When gaseous Hf(CH3O)(MeCp)(CH3)(NH2) is calculated with ωB97X-D3(BJ), the dipole moment is 1.83 D.

When gaseous Hf(C11H19O4)2(NMe2)2 (C11H19O4 has SMILES CC(C)(C)OC(=O)C=C([O-])OC(C)(C)C) (derived from a hypothetical crystal (space group P$\bar{1}$, 4 formula units per primitive cell) with the packing of the Ti analogue) is calculated with rev-vdW-DF2, the dipole moment is 1.02 D, the mean Hf-O bond length is 2.144 Å and the mean Hf-N bond length is 2.062 Å.

When gaseous WH(CH3O)(CO)5 is calculated with ωB97X-D3(BJ), the dipole moment is 0.46 D.

We ran ωB97X-D3(BJ) on gaseous Ti(CH3O)3I and found that its dipole moment is 4.27 D.

When gaseous Ti(CH2tBu)Cl3 (name: trichloro(neopentyl)titanium) is calculated with ωB97M-V without VV10//ωB97X-D3(BJ), the dipole moment is 2.48 D.

We ran ωB97M-V without VV10//ωB97X-D3(BJ) on gaseous MgCp(NEt2) (name: (cyclopentadienyl)(diethylamido)magnesium) and found that its dipole moment is 0.50 D.

We ran ωB97M-V without VV10//ωB97X-D3(BJ) on gaseous FeCpMe(CO)2 (name: dicarbonyl(cyclopentadienyl)(methyl)iron) and found that its dipole moment is 2.53 D.

We ran ωB97X-D3(BJ) on gaseous BClI2 and found that its dipole moment is 0.09 D.

When gaseous NiH(SH)Cl2 is calculated with ωB97X-D3(BJ) (remark: spin-contaminated; a species has a lower, rearranged form), the dipole moment is 1.73 D.

We ran ωB97X-D3(BJ) on gaseous Ir(Me-amd)(C2H5)I(CO) (Me-amd: N,N'-dimethylacetamidinate) and found that its dipole moment is 7.06 D.

We ran ωB97X-D3(BJ) on gaseous Hf((CH3)3CNH)Cl3 and found that its dipole moment is 3.71 D.

When gaseous La(C12H19)3 (C12H19 has SMILES Cc1c(C)c(C)[c-](C(C)C)c1C) (from the C2/c crystal, 4 f.u. per primitive cell) is calculated with rev-vdW-DF2, the dipole moment is 0.33 D and the mean La-C bond length is 2.921 Å.